formula & system & method & remark & result \\
\hline
hydrolytic cleavage of the silicon–oxygen bond of the SiO2 model compound Si(OSiH3)2F-OSiH3 by H3O⁺ in aqueous acid & 3 further explicit waters, etchant at 1 mol/L, an alternative to the lowest path found, associative path & ωB97M-V/C-PCM//B3LYP-D4 & this method missed its lab check; probably too high, as the hydronium must stay beside the bond & ΔG‡(25 °C, largest rise from reactants or any earlier minimum) 106.2 kJ mol⁻¹ \\
pristine β-Ga2O3(010) & surface Ga atom (bonded to 4 O, and to N of the adsorbate; 0.2 Å below the adsorbate-free surface's top heavy atom) beside reacted SiMe2(NMe2)2 (split into C4H12NSi (on Ga and O) and C2H6N (on Ga)), coverage 0.73 per nm² & PBEsol ΔSCF on r2SCAN+rVV10 geometries & its lab check passed, but had no case like this; the surface is metastable, as it has a lower form; other products may be lower & EB(Ga 2p3/2) − EB(substrate Ga 2p3/2) 0.06 eV \\
gas-phase dissociative electron attachment e⁻ + MoF5(hmds) → MoF4(hmds) + F⁻ & hmds: bis(trimethylsilyl)amido & B2GP-PLYP-D3(BJ)//ωB97X-D3(BJ) & not checked against measurements & thermodynamic energy threshold E_thr at 0 K 0.08 eV \\
clean Ni(111) & ordered monolayer of the phosphonic acid C11H26NO3P (R-PO(OH)2 → RPO3H* + ½ H2, R = 11-aminoundecyl), 4.81 molecules per nm², 1 per cell & r2SCAN+rVV10 on rev-vdW-DF2 geometries & this kind of calculation missed its lab check; such changes were mostly too negative & work function shift relative to the uncoated surface -1.80 eV \\
amorphous indium gallium zinc oxide with an atomic ratio of In:Ga:Zn = 5:1:6 & O atom (bonded to 2 In and 2 Zn; 3.67 Å from the defect) at an O vacancy holding one H (charge -1; as H on metal; the missing O was bonded to 2 In and 2 Zn; nearest metals Zn at 1.8 Å, In at 1.9 Å, In at 1.9 Å, Zn at 2.5 Å and Zn at 3.1 Å) & HSE06 on r2SCAN geometries & such values missed their lab check; a learned potential made the glass; the structure isn't a minimum in HSE06; metals trap two of the electrons, and in HSE06 such forms are almost never as stable as charge +1 & C_Q(¹⁷O) 3.11 MHz \\
a single Pb adatom on monolayer WS2 & - & rev-vdW-DF2 & the same calculation in r2SCAN+rVV10 missed its lab check on barriers & hopping diffusion barrier E_hop along the lowest-barrier direction 0.227 eV \\
GaSb (F-43m) at a substitutional Sn doping level of 5.5×10²⁰ cm⁻³ (Ga-site dopant fraction x = 3.12%) & periodic array of neutral dopants, at the undoped r2SCAN+rVV10 lattice, no spin-orbit coupling & r²SCAN & not checked against measurements & computed undoped band-gap energy Eg0 0.506 eV \\
HF2⁻-induced splitting of the Si–N bond of the water-solvated silicon nitride cluster Si(OH)3-NHSiH3 & 2 further explicit waters, etchant at 1 mol/L, associative path & PBE0-D3(BJ)/SMD//B3LYP-D4 & this method missed its lab check & relative Gibbs energy of the post-reaction complex (25 °C, separated reactants as zero) -30.2 kJ mol⁻¹ \\